a shorted capacitor of polar (Pca21) Hf0.5Zr0.5O2 (111) between Ru(0001) electrodes, 6 cation planes thick, ordered alloy, hcp Ru strained to fit the film, abrupt single-domain model, polarization counted from cubic fluorite, with Al in place of the metal of the electrode's first plane at its top interface, polarized toward the top interface | r²SCAN+rVV10 (remark: not checked against measurements) | ΔΦ$_B$,n,top relative to the unmodified interface: -0.63 eV
a shorted capacitor of wurtzite Al0.67Sc0.33N (0001) between Mo(110) electrodes, 8 cation planes thick, ordered alloy with zigzag chains of the rarer cation, bcc Mo strained to fit the film, single domain, with Ti in place of the metal of the electrode's first plane at its top interface, polarized away from the top interface | TASK on r²SCAN+rVV10 geometries (remark: not checked against measurements) | ΔΦ$_B$,n,top relative to the unmodified interface: -0.71 eV